crystal & symmetry & functional & result \\
\hline
Ra2GaGeN & P21/m, monoclinic & r2SCAN+rVV10 & abs(CQ) for Ge 23.6 MHz; highest Ge NQR frequency 3.89 MHz; EFG tensor eigenvalue Vzz for N -2.81 ×10²¹ V/m²; EFG asymmetry (N) 0.45; abs(CQ) for N 1.39 MHz; highest N NQR frequency 1.20 MHz \\
V9Cu & Cmmm & r2SCAN meta-GGA & ρλ product along the least favorable axis 13.2 ×10⁻¹⁶ Ω m² \\
beta-KrF2 & P42/mnm & r2SCAN+rVV10 shifted to the HSE06 gap & ordinary-ray index of refraction at a wavelength of 589 nm 1.91; refractive index for 589 nm light polarised parallel to the c-axis 1.38 \\
Ir3Te4Se2 & C2/m, monoclinic & r2SCAN meta-GGA & mean imaginary part of the interband dielectric function from 800 to 2500 nm 15 \\